| Formula | Symmetry | Case | Theory | Result |
|---|---|---|---|---|
| Co3Ag3Cu2 | R3m | - | DFT-r2SCAN | DOS near EF (about ±0.4 eV) 0.568 states/eV per atom; near-EF spin polarization -53.98 %; highest spin magnetic moment among all atomic sites 2.045 Bohr magnetons |
| Ca3La2 | R-3m | neutral Ca vacancy (next to 9 Ca and 3 La), 35-atom cell | HSE12s | DOS near EF (about ±0.4 eV) 1.101 states/eV per atom |
| Au₃In | Pm3̄m, cubic | neutral Auᵢ, 32 atoms/cell | OFR2 | DOS near EF (about ±0.4 eV) 0.301 states/eV per atom |
| ditantalum silicide | I4/mcm, tetragonal | - | DFT-r2SCAN | DOS near EF (about ±0.4 eV) 0.537 states/eV per atom |